## TiAlCo4 (F-43m)
PBEsol results
remark: doubtful: two programs disagree under PBEsol
total magnetic moment per atom: 0.27 μB per atom